Simulation summary

BaNd2PdO5 (space group P4/mbm, No. 127); r²SCAN+rVV10; elastic shear modulus: 63 GPa; elastic modulus (E): 164 GPa
Ti2TcFe (space group P4/mmm, No. 123), (112) face; r²SCAN; specific surface energy: 2.66 J m-2
scheelite-type HfGeO4; r²SCAN0; calculated min. direct gap: 7.74 eV; calculated band gap with SOC: 7.56 eV; theoretical density: 8.59 g cm⁻³; formation energy ΔEcp relative to the most competing phases: -24 meV per atom
Ti4Au5C3 (space group P-3m1); r²SCAN; calculated bandgap energy: 0.00 eV
Pt17Ge9 (space group Amm2, No. 38); r²SCAN; theoretical density: 15.93 g cm⁻³; formation energy ΔEcp relative to the most competing phases: 68 meV per atom; energy of cohesion: 5.42 eV per atom; DOS(EF): 0.19 per eV per atom
CsRb3Lu4O8 (space group R-3m); r²SCAN; incompressibility: 94 GPa
Li7RuBi (space group P3m1, No. 156), (10-12) face; GGA-PBEsol; specific surface energy: 0.12 J m-2
RbNb4O10 (space group P2_1/c, No. 14); r²SCAN; incompressibility: 40 GPa
LiSr3AlSb2Se2 (space group P2_1/c, No. 14), neutral Se vacancy, Se-rich conditions; r²SCAN+rVV10; E_form: 5.21 eV
LaSbSe (space group P4/nmm); r²SCAN+rVV10; specific surface energy of the easiest face in its most favourable termination: 0.65 J m-2; WF of the most easily formed facet in its most stable termination: 4.95 eV
Sc4Fe3Co5 (space group P-6m2); r²SCAN; net transport spin polarization along the majority-spin direction: 41 %; smallest principal plasma frequency: 2.90 eV; highest Drude plasma frequency along any direction: 3.02 eV; resistivity × mean free path (ρλ): 17.4 10⁻¹⁶ Ω m²; best-axis ρλ product: 17.1 10⁻¹⁶ Ω m²; product of bulk resistivity and mean free path along the least favourable axis: 17.6 10⁻¹⁶ Ω m²
K6Ta5V5O28 (space group Cm, No. 8); r²SCAN; V/N: 13.8 A^3/atom
Mg3VS4 (space group P-3m1, No. 164); r²SCAN+rVV10; V/N: 17.1 A^3/atom
NaAuIn4 (space group Cmcm, No. 63); r²SCAN; elastic shear modulus: 20 GPa; elastic modulus (E): 52 GPa
Sr2Nb2SiO7 (space group Pmc2_1, No. 26); r²SCAN; ΔHf: -3.02 eV per atom
Y3IrO (space group Cmcm, No. 63), (001) face; r²SCAN; workfunction: 2.85 eV